Simulation summary

compound	system	functional	remark	result
a-Si2N2O	Fe_i, mean of the individual site values	DFT-HSE06	this method missed its lab check in oxides; a learned potential made the glass	vertical trap level above the valence band edge for q = +2 → +1 2.74 eV; vertical (Franck–Condon) +2 → +1 transition level below the CBM 1.95 eV; vertical trap level above the valence band edge for q = +1 → 0 3.68 eV; vertical (Franck–Condon) +1 → 0 transition level below the CBM 0.97 eV; vertical trap level above the valence band edge for q = 0 → +1 0.76 eV; vertical (Franck–Condon) 0 → +1 transition level below the CBM 3.92 eV
amorphous Al45La32Hf23 oxide	-	r2SCAN+rVV10	a learned potential made the glass	amorphous limit of thermal conductivity (Cahill–Pohl) at 300 K 0.92 W/(m·K); Cahill–Pohl κ_min in the high-temperature limit 1.0 W/(m·K); longitudinal acoustic velocity 5.16 km/s; S-wave velocity 2.69 km/s
amorphous silicon lithium boron oxide (Si0.81Li0.12B0.07O1.785)	-	r2SCAN+rVV10	a learned potential made the glass; this method failed its lab check; its conductivities tend to be low	thermal conductivity (Allen-Feldman, 100 K) 0.460 W/(m·K); thermal conductivity (Allen-Feldman, 150 K) 0.642 W/(m·K); thermal conductivity (Allen-Feldman, 200 K) 0.771 W/(m·K); thermal conductivity (Allen-Feldman, 250 K) 0.865 W/(m·K); thermal conductivity (Allen-Feldman, 400 K) 1.03 W/(m·K); thermal conductivity (Allen-Feldman, 500 K) 1.10 W/(m·K)
amorphous tin zirconium zinc oxide (Zr/(Sn+Zr+Zn) = 0.3, Zn/(Sn+Zr+Zn) = 0.06)	-	r2SCAN+rVV10	a learned potential made the glass; this method failed its lab check; its conductivities tend to be low	thermal conductivity (Allen-Feldman, 600 K) 0.997 W/(m·K)